compound & symmetry & case & method & remark & lowest optical phonon at the zone centre (negative if imaginary) [cm⁻¹] \\
\hline
YScTa$_{2}$O$_{8}$ & C2, #5 & - & MACE-MPA-0 (machine-learned potential) & - & 97.25 \\
K2TaBiO6 & Fm-3m & on the lattice of K2TaNbO6 & DFT-PBEsol & doubtful: two programs disagree under PBEsol & -49.78 \\
ZrVSi2 & R-3m & - & DFT-PBE & - & 203.2 \\
ZrTaN$_{2}$ & P$\bar{6}$m2, #187 & uniaxial [11$\bar{2}$0] strain of -2.25% & PET-MAD-S 1.6 (machine-learned potential) & - & 155.1 \\
PtAl$_{2}$ (platinum dialuminide) & Fm$\bar{3}$m, #225 & lattice fixed to that of PtIn$_{2}$ & DFT-PBE & - & 98.57 \\
NaFeAs (sodium iron arsenide) & P4/nmm, #129 & - & DFT-r2SCAN & doubtful & 142.7 \\
Ti$_{2}$ZrSi$_{2}$ & I4/mmm, #139 & - & DFT-PBEsol & - & 167.9 \\
Rb$_{2}$NiTe$_{2}$ & Immm, #71 & - & PET-MAD-S 1.6 (machine-learned potential) & - & 43.99 \\
ordered HgSe$_{0.5}$Te$_{0.5}$ & P3m1, #156 & - & PET-MAD-S 1.6 (machine-learned potential) & - & 18.76 \\
ordered Mg$_{0.5}$Zn$_{0.5}$Se$_{0.5}$Te$_{0.5}$ & Pmm2, #25 & - & PET-OMat-S (machine-learned potential) & - & 57.39 \\
NiAs-type molybdenum mononitride & - & uniaxial [0001] strain of +0.5% & MACE-MPA-0 (machine-learned potential) & - & 57.57 \\
YScO3 & R3c & - & MACE-MPA-0 (machine-learned potential) & - & 159.7 \\